We ran r²SCAN+rVV10 on a (0001) slab of Ge₂As₂Te₅ (P3̄m1, #164) (top layer Te, then As, from the bulk band edges) and found that its electron affinity χ is 4.31 eV.

When V_Zn in ZnCaBaP₂ (Cmc2₁, #36) (under the most favorable growth conditions for the defect) is calculated with r²SCAN+rVV10 with HSE06 band edges (remark: further charges may be stable), the ΔE_f(q = +4) with the Fermi energy at the VBM is 1.59 eV, the ΔE_f(q = +3) with the Fermi energy at the VBM is 1.82 eV, the ΔE_f(q = +2) with the Fermi energy at the VBM is 1.96 eV, the ΔE_f(q = +1) with the Fermi energy at the VBM is 2.50 eV and the ΔE_f(q = -2) with the Fermi energy at the VBM is 2.45 eV.

When neutral V_Se in SeO₂ (P4₂/mbc, #135) (Se-rich) is calculated with r²SCAN+rVV10, the formation enthalpy is 4.42 eV.

We ran r²SCAN+U on a neutral Fe vacancy in MgFeF4 (C2/c) (Fe-rich) and found that its change in total magnetization is 2 μ_B.

When the (101) surface of CeCo2Si2 (I4/mmm) (ending in Si over Co) is calculated with DFT (r2SCAN), the mean tensile surface stress (τ_11 + τ_22)/2 is 1.3 N/m.

When S_O in monoclinic Ga₂O₃ is calculated with hybrid DFT (HSE06) (remark: S_O(+4) may not be converged; the host may rearrange around S_O(+4)), the (+4/+2) level relative to the valence band maximum is 1.18 eV and the (+4/+2) level's depth below the conduction band minimum is 3.00 eV.

We ran DFT (r2SCAN) on a (110) slab of CsCl-type RhFe (top layer RhFe, then RhFe) and found that its out-of-plane displacement of outer iron atoms (positive away from the slab centre) is 0.07 angstrom and its out-of-plane displacement of outer rhodium atoms (positive away from the slab centre) is -0.12 angstrom.

We ran DFT (r2SCAN) on a (011) slab of Al₂Sr₃Ge₂ (Immm, #71) (top layer half a plane of Sr, then Sr and Ge) and found that its workfunction is 2.67 eV.

When the (11-20) surface of Fe3Al13 (R3c) (ending in 4 Al over 2 Al) is calculated with DFT (r2SCAN), the workfunction is 4.46 eV.

We ran DFT (r2SCAN) on a (100) slab of CdP₂ (Pna2₁, #33) (top layer Cd, then P, from the bulk band edges) and found that its E_vac − E_VBM is 4.80 eV.

When the (02-3) surface of Fe2Co13 (P-1) (ending in Fe2Co13 over Fe2Co13) is calculated with DFT (r2SCAN), the local moment on the iron atoms nearest the surface is 3.12 μ_B and the local moment on the cobalt atoms nearest the surface is 1.98 μ_B.

When a (010) slab of Ti₈BaO₁₆ (P1̄, #2) (top layer half a plane of Ba, then 2 O) is calculated with r²SCAN+U, the local moment on the titanium atoms nearest the surface is 0.01 μ_B.

When Sᵢ in Pr₃Rb₃P₄S₁₆ (P1̄, #2) (under the most favorable growth conditions for the defect) is calculated with r²SCAN+rVV10 with HSE06 band edges, the midgap formation energy is 0.85 eV.

We ran DFT (r2SCAN) on neutral V_Nb in Nb₃Se₄ (P6₃/m, #176) (Nb-rich) and found that its formation enthalpy is 1.91 eV.

We ran r²SCAN+rVV10 with HSE06 band edges on N on S's site in Ba3Sb2S7 (C2/c) (site 8f at 0.05 0.25 0.18, in the growth that favours it most) and found that its midgap formation energy is 3.07 eV.

When a neutral O vacancy in Ruddlesden-Popper Ba2ZrO4 (I4/mmm) (site 4e at 0 0 0.16, O-rich) is calculated with DFT (r2SCAN), the formation enthalpy is 6.61 eV.